{"compound": "pristine NiSi(010) in the Pnma setting with b as the smallest lattice parameter", "system": "surface Ni atom (bonded to 6 Si, and to Ti of the adsorbate; 1.5 Å below the adsorbate-free surface's top heavy atom; one of 2 alike) beside intact adsorbed TiI4, 0.89 nm⁻² coverage", "method": "RPBE ΔSCF on r2SCAN+rVV10 geometries", "remark": "its lab check passed, but had no case like this; the thin slab distorts; the surface is metastable, as it has a lower form; partly dissociated, with a bond stretched by over 18%; at best metastable, as a reacted form is lower", "Ni 2p3/2 binding energy shift relative to the substrate peak [eV]": -0.41}